{"formula": "alpha-quartz SiO2", "case": "carbon–hydrogen complex (C(O)–H(i)), charge -1, C1 symmetry, local vibrational mode: the 2nd highest of 2, a bend or wag of H across its bond to C, in a phonon gap", "xc": "RPBE at r2SCAN's lattice", "remark": "its lab check passed, but had no case like this", "harmonic wavenumber [cm-1]": 912}
{"formula": "otherwise Cl-passivated Si(001)-(2×1) surface", "case": "band of the Si-Se stretch of SeH bonded to Si (mixed with the motion of the slab's own bonds; one mode per cell) at the reacting site after the step H2Se(g) → SeH* + H* (at the two atoms of one dimer (bare Si and bare Si)), 2.4 nm² per periodic cell", "xc": "r2SCAN+rVV10", "remark": "the product may have lower forms", "harmonic wavenumber [cm-1]": 438}